According to vdW-DF2, PbSn2Se3 (space group P-3m1) has a lowest optical phonon at the zone centre (negative if imaginary) of -44.36 cm⁻¹.
At the MS-PBEl level, orthorhombic PtSbSe (space group Pmn2$_{1}$, #31) shows a density of states within about 0.2 eV of the Fermi level of 0.492 states/eV per atom and an energy relative to the P213 structure of 14.34 meV/atom.
According to GGA-PBEsol, monoclinic W$_{5}$S$_{8}$ (space group C2/m, #12) has a calculated band gap of 0.00 eV.
At the r²SCAN level, trigonal In$_{4}$Ga$_{2}$P$_{3}$As$_{3}$ (space group P3m1, #156) shows a calculated band gap of 0.40 eV.
At the DFT-LDA level, monoclinic Sn$_{8}$TeS$_{7}$ (space group Cm, #8) shows a hole mass (harmonic mean over directions) of 1.401 m_e.
At the r2SCAN+D3(BJ) level, trigonal FeMgSe (space group P$\bar{3}$m1, #164) shows a density of states within about 0.2 eV of the Fermi level of 0.405 states/eV per atom, a spin polarisation near the Fermi level of -22.57 % and a largest spin moment on one atom of 2.744 μB.
According to HSE, cubic Laves phase HfW$_{2}$ has a density of states within about 0.2 eV of the Fermi level of 0.270 states/eV per atom.
At the SevenNet-l3i5 (machine-learned potential) level, monoclinic K$_{3}$MgZn$_{2}$As$_{3}$O$_{12}$ (space group C2, #5) shows a formation energy of -1.67 eV per atom.
According to vdW-DF2, monoclinic MgCd$_{2}$Cl$_{6}$ (space group C2/m, #12) has a calculated smallest direct gap of 3.971 eV.
According to optB88-vdW, cubic TiWMn$_{4}$ (space group F$\bar{4}$3m, #216) (remark: doubtful: it includes the strain energy of another functional's geometry) has a formation energy of -0.19 eV per atom.
At the r²SCAN level, CsMnC3N3 (space group Fm-3m) (-1.5% uniaxial strain along [111]) shows a net magnetic moment of 0.12 μB per atom.
At the rVV10 level, triclinic C$_{2}$H$_{7}$N$_{3}$S$_{2}$ (space group P$\bar{1}$, #2) shows a volume of 9.8 Å³ per atom.
At the GGA-PBEsol level, trigonal BaMg$_{2}$P$_{2}$O$_{8}$ (space group P$\bar{3}$, #147) shows a formation energy of -2.81 eV per atom.
At the r²SCAN level, tetragonal InPd$_{6}$Te (space group P4/mmm, #123) (+1% uniaxial strain along [110]) shows a volume of 16.3 Å³ per atom.
At the AM05 level, NiGa2P3 (space group Cm) shows a density of states within about 0.4 eV of the Fermi level of 0.505 states/eV per atom.
According to PBEsol+D3+SOC, TeSe2 (space group Pa-3) has a calculated band gap of 0.00 eV.